{"formula": "AsCaCr", "sg": "No. 129", "xc": "DFT-r2SCAN", "net spin moment [μB per atom]": 0.00}
{"formula": "CoMgP4W2", "sg": "No. 194", "xc": "r2SCAN+rVV10", "net spin moment [μB per atom]": 0.00}
{"formula": "Co3Ni", "sg": "No. 194", "xc": "DFT-r2SCAN", "net spin moment [μB per atom]": 1.51}
{"formula": "InO3W", "sg": "No. 2", "xc": "DFT-r2SCAN", "net spin moment [μB per atom]": 0.00}
{"formula": "TiIr2O6", "sg": "Cmmm", "xc": "DFT-r2SCAN", "remark": "the magnetic order is undecided", "net spin moment [μB per atom]": 0.05}
{"formula": "C2Sr5Te", "sg": "No. 8", "xc": "DFT-r2SCAN", "net spin moment [μB per atom]": 0.00}
{"formula": "Li2O2", "sg": "No. 71", "xc": "DFT-r2SCAN", "net spin moment [μB per atom]": 0.00}
{"formula": "Ag2SeO4", "sg": "Fddd", "xc": "DFT-HSE06", "net spin moment [μB per atom]": 0.00}
{"formula": "BeH7KOs", "sg": "No. 5", "xc": "DFT-r2SCAN", "net spin moment [μB per atom]": 0.00}
{"formula": "BaCuGaP2", "sg": "No. 14", "xc": "DFT-HSE06", "net spin moment [μB per atom]": 0.00}
{"formula": "TaRh", "sg": "P4/mmm", "xc": "DFT-r2SCAN", "net spin moment [μB per atom]": 0.00}
{"formula": "CdMn2O6U", "sg": "No. 146", "xc": "r2SCAN+U+rVV10", "net spin moment [μB per atom]": 0.00}